Computed values

| Formula | Symmetry | System | Functional | E_vac − E_CBM [eV] |
|---|---|---|---|---|
| (001)-oriented monoclinic InGaO3 surface | C2/m, No. 12 | 17.7 Å thick layer | PBEsol | 5.90 |